DFT results

crystal & space group & functional & remark & result \\
\hline
Mg$_2$CdZnSe$_4$ & No. 121 & r2SCAN and r2SCAN+rVV10 & signs depend on the cell's orientation & r63 (ionic) 0.29 pm/V; r41 (ionic) 0.08 pm/V \\
NbP$_2$S$_8$ & No. 118 & DFT-r2SCAN & signs depend on the cell's orientation & r51 (ionic) -1.27 pm/V; r13 (ionic) -0.77 pm/V \\
Mg$_2$ZnP$_2$ & No. 156 & DFT-r2SCAN & signs depend on the cell's orientation & r22 (ionic) -0.53 pm/V; r33 (ionic) 0.47 pm/V; r51 (ionic) -0.43 pm/V; r13 (ionic) 0.19 pm/V \\
Y$_6$MgSi$_2$S$_{14}$ & No. 143 & DFT-r2SCAN & signs depend on the cell's orientation & r13 (ionic) -1.40 pm/V; r33 (ionic) 1.00 pm/V; r51 (ionic) -0.21 pm/V; r41 (ionic) 0.13 pm/V; r22 (ionic) 0.05 pm/V; r11 (ionic) -0.03 pm/V \\
BeSnAsP & No. 24 & DFT-r2SCAN & signs depend on the cell's orientation & r63 (ionic) 0.09 pm/V; r52 (ionic) -0.47 pm/V; r41 (ionic) -0.53 pm/V \\
SrCa2WN4 & Pmn21 & DFT-r2SCAN & signs depend on the cell's orientation & r33 (ionic) 2.00 pm/V; r13 (ionic) -1.01 pm/V; r23 (ionic) -0.88 pm/V; r51 (ionic) -0.35 pm/V; r42 (ionic) -0.12 pm/V \\
CaAg$_2$SiSe$_4$ & No. 23 & r2SCAN and r2SCAN+rVV10 & signs depend on the cell's orientation & r63 (ionic) 1.74 pm/V; r41 (ionic) 1.65 pm/V; r52 (ionic) 0.89 pm/V \\
Sr4Al6O12Te & I-43m & DFT-r2SCAN & signs depend on the cell's orientation & r41 (ionic) -0.26 pm/V \\
CaP$_2$N$_4$ & No. 9 & DFT-r2SCAN & signs depend on the cell's orientation & r51 (ionic) 0.55 pm/V; r13 (ionic) 0.43 pm/V; r33 (ionic) -0.81 pm/V; r21 (ionic) 0.52 pm/V; r62 (ionic) 0.33 pm/V; r23 (ionic) -0.31 pm/V \\
SrSbAsO$_6$ & No. 149 & DFT-r2SCAN & signs depend on the cell's orientation & r22 (ionic) -0.24 pm/V; r41 (ionic) 0.02 pm/V \\
Cu$_3$NbTe$_2$S$_2$ & No. 35 & DFT-r2SCAN & signs depend on the cell's orientation & r51 (ionic) 0.06 pm/V; r33 (ionic) -0.28 pm/V; r13 (ionic) 0.53 pm/V; r23 (ionic) -0.10 pm/V; r42 (ionic) -0.23 pm/V \\
Al$_2$SnO$_4$ & No. 40 & DFT-r2SCAN & signs depend on the cell's orientation & r51 (ionic) 3.56 pm/V; r13 (ionic) 2.38 pm/V; r23 (ionic) 2.18 pm/V; r42 (ionic) 0.97 pm/V; r33 (ionic) -0.22 pm/V \\
Ag$_2$WSe$_4$ & No. 121 & r2SCAN and r2SCAN+rVV10 & signs depend on the cell's orientation & r41 (ionic) 0.64 pm/V; r63 (ionic) 0.48 pm/V \\
AlTaO4 & Pnc2 & DFT-r2SCAN & signs depend on the cell's orientation & r33 (ionic) 4.40 pm/V; r51 (ionic) 2.34 pm/V; r13 (ionic) 1.38 pm/V; r42 (ionic) 1.33 pm/V; r23 (ionic) 0.65 pm/V \\
MgGa$_2$Te$_2$Se$_2$ & No. 5 & r2SCAN and r2SCAN+rVV10 & signs depend on the cell's orientation & r12 (ionic) 0.36 pm/V; r43 (ionic) -0.79 pm/V; r61 (ionic) -0.06 pm/V; r32 (ionic) 0.16 pm/V; r52 (ionic) 0.13 pm/V; r41 (ionic) 0.06 pm/V \\
Ba$_2$Se$_3$S & No. 1 & r2SCAN and r2SCAN+rVV10 & signs depend on the cell's orientation & r22 (ionic) 0.67 pm/V; r31 (ionic) -0.41 pm/V; r11 (ionic) -0.54 pm/V; r12 (ionic) 0.43 pm/V; r13 (ionic) 0.34 pm/V; r63 (ionic) -0.42 pm/V \\
chalcopyrite AgAlS$_2$ & - & DFT-r2SCAN & signs depend on the cell's orientation & r41 (ionic) -1.14 pm/V; r63 (ionic) -1.15 pm/V \\
RuAsP & No. 31 & DFT-r2SCAN & signs depend on the cell's orientation & r33 (ionic) -0.36 pm/V; r13 (ionic) -0.16 pm/V; r23 (ionic) -0.48 pm/V; r51 (ionic) 0.09 pm/V; r42 (ionic) -0.03 pm/V \\
LaBS$_3$ & No. 33 & DFT-r2SCAN & signs depend on the cell's orientation & r42 (ionic) -2.58 pm/V; r23 (ionic) -1.53 pm/V; r33 (ionic) 0.85 pm/V; r13 (ionic) -0.50 pm/V; r51 (ionic) -0.46 pm/V \\
BaTa$_2$N$_4$ & No. 9 & DFT-r2SCAN & signs depend on the cell's orientation & r11 (ionic) -2.29 pm/V; r23 (ionic) -1.58 pm/V; r42 (ionic) -0.78 pm/V; r31 (ionic) 0.68 pm/V; r53 (ionic) 0.46 pm/V; r33 (ionic) 0.08 pm/V \\
CaZn$_2$Ti$_2$O$_7$ & No. 44 & DFT-r2SCAN & signs depend on the cell's orientation & r51 (ionic) 6.05 pm/V; r42 (ionic) 4.58 pm/V; r13 (ionic) 2.64 pm/V; r23 (ionic) 2.30 pm/V; r33 (ionic) 0.82 pm/V \\
In$_2$Se$_3$ & No. 9 & r2SCAN and r2SCAN+rVV10 & signs depend on the cell's orientation & r33 (ionic) -4.56 pm/V; r23 (ionic) 2.79 pm/V; r21 (ionic) -1.14 pm/V; r62 (ionic) -1.00 pm/V; r42 (ionic) 1.17 pm/V; r13 (ionic) 1.39 pm/V \\
KLaSiSe$_4$ & No. 4 & r2SCAN and r2SCAN+rVV10 & signs depend on the cell's orientation & r32 (ionic) 1.04 pm/V; r12 (ionic) 0.85 pm/V; r22 (ionic) -0.06 pm/V; r52 (ionic) -0.62 pm/V; r61 (ionic) 0.19 pm/V; r43 (ionic) 0.06 pm/V \\
CsTbSiS4 & P212121 & r2SCAN and r2SCAN+rVV10 & signs depend on the cell's orientation & r52 (ionic) 0.53 pm/V; r63 (ionic) 0.16 pm/V; r41 (ionic) 0.11 pm/V \\
TaNbO5 & Cc & DFT-r2SCAN & signs depend on the cell's orientation & r11 (ionic) -15.1 pm/V; r33 (ionic) 8.49 pm/V; r42 (ionic) 7.95 pm/V; r62 (ionic) -7.73 pm/V; r23 (ionic) 4.38 pm/V; r51 (ionic) 3.16 pm/V \\
Cd$_4$Te$_2$SeS & No. 121 & r2SCAN and r2SCAN+rVV10 & signs depend on the cell's orientation & r41 (ionic) -0.80 pm/V; r63 (ionic) -0.59 pm/V \\
MgGaF$_5$ & No. 20 & DFT-r2SCAN & signs depend on the cell's orientation & r52 (ionic) 0.54 pm/V; r63 (ionic) 0.27 pm/V; r41 (ionic) -0.18 pm/V \\
ZnBeS$_2$ & No. 26 & DFT-r2SCAN & signs depend on the cell's orientation & r33 (ionic) 0.22 pm/V; r23 (ionic) 0.04 pm/V; r42 (ionic) -0.02 pm/V; r51 (ionic) 0.04 pm/V; r13 (ionic) -0.11 pm/V \\
K2NiF4-type SrLaCoO$_4$ & No. 107 & r2SCAN and r2SCAN+U & signs depend on the cell's orientation & r13 (ionic) 5.43 pm/V; r51 (ionic) 1.09 pm/V; r33 (ionic) -2.03 pm/V \\
AgTaWO$_6$ & No. 146 & DFT-r2SCAN & signs depend on the cell's orientation & r33 (ionic) 37.1 pm/V; r51 (ionic) 33.1 pm/V; r13 (ionic) 18.8 pm/V; r22 (ionic) 18.9 pm/V; r11 (ionic) 11.5 pm/V; r41 (ionic) 6.14 pm/V \\
Ga$_2$Te$_3$ & No. 44 & r2SCAN and r2SCAN+rVV10 & signs depend on the cell's orientation & r13 (ionic) 1.22 pm/V; r51 (ionic) -0.06 pm/V; r33 (ionic) 0.87 pm/V; r42 (ionic) 0.14 pm/V; r23 (ionic) 0.53 pm/V \\
SrLaAlO$_4$ & No. 107 & DFT-r2SCAN & signs depend on the cell's orientation & r33 (ionic) -3.44 pm/V; r13 (ionic) 0.70 pm/V; r51 (ionic) 0.54 pm/V \\